Compound; Symmetry; System; Functional; Result
tetragonal AgInS₂; -; native silver interstitial, under the most favorable growth conditions for the defect; r2SCAN with HSE06 band edges; E_form (E_F at midgap) 0.62 eV
La3Nb0.2Sb0.8O7; Cmcm; random alloy; DFT (r2SCAN); "mixing energy -0.4 meV/atom; interaction parameter Ω -0.025 eV per shared site; mass density 6.48 g/cm³; excess volume relative to Vegard's law 0.0 %"
Sr₅Mn₅O₁₃; P4/m; neutral vacant strontium site, 1a site (0, 0, 0), Sr-rich conditions; r2SCAN+U; change in net magnetic moment 0.0 μ_B
Ba₃SiO₅; I4/mcm; (112)-oriented surface, outermost layer half a plane of Ba, subsurface O, from the bulk band edges; hybrid DFT (HSE06); electron affinity -1.92 eV